Simulation summary

When a Zn atom (with a share of the trapped electrons; neighbours O at 1.95 and 2.27 Å; H at 1.75 Å; nearest metal Ga at 2.32 Å; 1.75 Å from the defect) at an O vacancy holding one H (charge -1; as H on metal; the missing O was bonded to 1 In and 2 Zn; nearest metals Zn at 1.9 Å, In at 2.4 Å, Zn at 2.8 Å, Ga at 3.2 Å and Ga at 3.4 Å) in amorphous InGaZnO4 of low density (5.24 g/cm³) is calculated with LAK ΔSCF on r²SCAN geometries (remark: not checked against measurements; a learned potential made the glass; metals trap two of the electrons, and in HSE06 such forms are almost never as stable as charge +1; without the cell's charged background, about 0.2 eV higher per unit of positive charge), the Zn 2p core-level binding energy shift relative to the Zn average in the defect-free film is 0.26 eV.